When a Sn dopant on an Al site (site 3 of 3) in Al3GaIn4N8 (P3m1, #156) (1 of 9 replaced) is calculated with optB88-vdW (remark: doubtful: it includes the strain energy of another functional's geometry), the substitutional energy is 3.86 eV.
We ran rMS-RPBEl on a Sb dopant on a Sn site in IrSn (P-3m1, #164) (1 of 18 replaced) (remark: doubtful: it includes the strain energy of another functional's geometry) and found that its substitutional energy is -0.22 eV.
We ran r2SCAN+D3(BJ) on a Ge dopant on a Ta site in 6H-Ba4O9Ta2 (P6_3/m, #176) (1 of 4 replaced) (remark: doubtful: it includes the strain energy of another functional's geometry) and found that its substitutional energy is 7.16 eV.
We ran PBEsol on a Pb dopant on a Ga site in Ag3Au3Ga (P6_3/m, #176) (1 of 4 replaced) and found that its substitutional energy is 0.75 eV.
We ran r2SCAN+rVV10 on a Li dopant on an Al site in AlCo2Si2 (P-3m1, #164) (1 of 6 replaced) and found that its substitutional energy is 1.14 eV.
When Ga substituting for In in K2TlInO4 (P2/m) (1 in 4) is calculated with r2SCAN, the substitutional energy is 0.10 eV.
We ran HSE06 on Mg substituting for Cu in Sr2CuZn2Sb3 (P63/mmc) (1 in 6) and found that its substitutional energy is 0.65 eV.
We ran HSE06+D3(BJ) on a Ru dopant on a Fe site (10-fold site) in Fe2Te (P-3m1, #164) (1 of 16 replaced) and found that its substitutional energy is 0.37 eV.
When Ge substituting for Ni in NiB (Cmcm) (1 in 12) is calculated with r2SCAN, the substitutional energy is 4.26 eV.
We ran HSE06 on an As dopant on a Sn site in Ag2HgLa4Sn (Pmmm, #47) (1 of 4 replaced) and found that its substitutional energy is -0.95 eV.
We ran MACE-MPA-0 (machine-learned potential) on a Pd dopant on a Cu site (site 1 of 2) in Cu6GaZn (P-6m2, #187) (1 of 18 replaced) and found that its substitutional energy is -0.64 eV.
When an In dopant on a Ti site (5-fold site) in GeHfO8Ti2 (Cm, #8) (1 of 6 replaced) is calculated with r2SCAN+rVV10, the substitutional energy is 6.39 eV.